Calculated properties

Q: What does MS-PBEl give for tetragonal Ni6AlTe2 in I4mm, no. 107 (+3% strain applied along the [001] axis)?
A: The density of states within about 0.2 eV of the Fermi energy is 0.582 states/eV per atom.

Task: estimate the GGA-PBEsol result for orthorhombic CaPdS2O in Cmcm, no. 63 (at the lattice parameters of SrPdS2O).
Answer: density of states within about 0.2 eV of the Fermi energy 0.474 states/eV per atom

Q: What does GGA-PBEsol give for Al2In2SbTe3 in Imm2?
A: The density of states within about 0.2 eV of the Fermi energy is 0.345 states/eV per atom.

Task: estimate the GGA-PBEsol result for CuNi4In in P-6m2.
Answer: density of states within about 0.2 eV of the Fermi energy 0.825 states/eV per atom

Task: estimate the LDA result for hexagonal V4InAlC2 in P-6m2, no. 187.
Answer: density of states within about 0.2 eV of the Fermi energy 0.576 states/eV per atom

Task: estimate the rev-vdW-DF2 result for cubic ordered NiSi0.5Ge0.5 in Fm-3m, no. 225 (pressure: 8 GPa).
Answer: density of states within about 0.2 eV of the Fermi energy 0.403 states/eV per atom and Fermi velocity averaged over the Fermi surface 6.398 10⁵ m/s

Task: estimate the r²SCAN result for zinc-blende NbN (pressure: 1.5 GPa).
Answer: density of states within about 0.2 eV of the Fermi energy 0.667 states/eV per atom, Fermi velocity averaged over the Fermi surface 3.899 10⁵ m/s and enthalpy relative to the P63/mmc phase 253.5 meV/atom

Q: What does optB88-vdW give for hexagonal Pd2Ga3 in P6_3/mmc, no. 194 (at the lattice parameters of Pd2Sn3) (remark: doubtful)?
A: The density of states within about 0.2 eV of the Fermi energy is 0.483 states/eV per atom.

Q: What does r²SCAN+SOC give for trigonal HfTaS2Se2 in P-3m1, no. 164?
A: The density of states within about 0.2 eV of the Fermi energy is 0.417 states/eV per atom.

Task: estimate the LDA result for rhombohedral Ti4IrNi3 in R-3m, no. 166.
Answer: density of states within about 0.2 eV of the Fermi energy 1.293 states/eV per atom

Q: What does r²SCAN+D3(BJ) give for hexagonal RuI3 in P6_3/mcm, no. 193 ([0001], [1-100] shear strain component = +3%)?
A: The density of states within about 0.2 eV of the Fermi energy is 0.962 states/eV per atom, the E_strain is 0.457 meV/atom and the shear stress τ is 0.157 GPa.

Task: estimate the TPSS result for orthorhombic Cr3C2 in Cmcm, no. 63 (+2.4% strain applied along the [010] axis).
Answer: density of states within about 0.2 eV of the Fermi energy 0.713 states/eV per atom

Task: estimate the GGA-PBEsol result for cubic TiRhCu4 in F-43m, no. 216.
Answer: density of states within about 0.2 eV of the Fermi energy 0.747 states/eV per atom

Q: What does r²SCAN give for monoclinic Y4CNS2 in P2/m, no. 10 (+1.6% (001) biaxial strain, out-of-plane dimension fixed)?
A: The density of states within about 0.2 eV of the Fermi energy is 0.218 states/eV per atom, the E_strain is 8.267 meV/atom and the half-trace of the in-plane stress tensor (compression negative) is 4.357 GPa.

Task: estimate the SG4 result for tetragonal Ti2GeAs3 in P-4m2, no. 115 (at the lattice parameters of Hf2GeAs3).
Answer: density of states within about 0.2 eV of the Fermi energy 0.427 states/eV per atom

Q: What does LAK give for tetragonal Sr2NiReO6 in I4/m, no. 87?
A: The density of states within about 0.2 eV of the Fermi energy is 0.337 states/eV per atom, the DOS spin polarization near EF is 100 % and the highest spin magnetic moment among all atomic sites is 1.720 μ_B.

Q: What does HSE06 give for orthorhombic MgCdPt4Ga2 in Cmmm, no. 65?
A: The density of states within about 0.2 eV of the Fermi energy is 0.197 states/eV per atom.

Q: What does GGA-PBEsol give for monoclinic Sr2NiI in P2_1/m, no. 11 (at the lattice parameters of Sr2PtI)?
A: The density of states within about 0.2 eV of the Fermi energy is 0.555 states/eV per atom.

Q: What does HSE06 give for tetragonal Au4CuSn4 in I-42m, no. 121?
A: The density of states within about 0.2 eV of the Fermi energy is 0.397 states/eV per atom.

Q: What does HSE06 give for tetragonal SrNi2P2 in I4/mmm, no. 139 (+2.4% (110) biaxial strain, out-of-plane dimension fixed)?
A: The density of states within about 0.2 eV of the Fermi energy is 0.435 states/eV per atom, the E_strain is 8.924 meV/atom and the half-trace of the in-plane stress tensor (compression negative) is 3.455 GPa.

Task: estimate the WC result for Y2Pt6B in Fm-3m (on the lattice of Sc2Pt6B).
Answer: density of states within about 0.2 eV of the Fermi energy 0.634 states/eV per atom

Task: estimate the r²SCAN result for tetragonal Cu5Ir in P4/mmm, no. 123.
Answer: density of states within about 0.2 eV of the Fermi energy 0.612 states/eV per atom

Q: What does LDA give for rock-salt HgO in Fm-3m (started as I4/mmm)?
A: The density of states within about 0.2 eV of the Fermi energy is 0.377 states/eV per atom, the Fermi velocity averaged over the Fermi surface is 3.302 10⁵ m/s and the relative energy (rocksalt phase = 0) is 0.00 meV/atom.

Task: estimate the HSE06 result for cubic ordered Zn0.25Cd0.75Te in Pm-3m, no. 221.
Answer: density of states within about 0.2 eV of the Fermi energy 0.268 states/eV per atom, Hill shear modulus 21.42 GPa, Hill-averaged Young's modulus 56.78 GPa, elastic tensor component C11 87.50 GPa, elastic tensor component C12 37.46 GPa and elastic tensor component C44 19.31 GPa